| compound | space group | case | functional | density of states within about 0.4 eV of the Fermi energy [states/eV per atom] |
|---|---|---|---|---|
| YCu$_{2}$Sb$_{2}$S$_{2}$O$_{4}$ | I4/mmm | neutral antimony vacancy defect, 44-atom cell | HSE06+D3(BJ) | 0.244 |
| intermetallic NbCu$_{2}$Zn$_{3}$ | P4/mmm | substitutional cadmium on the zinc site (14-fold site), 1 in 12 | optPBE-vdW | 0.361 |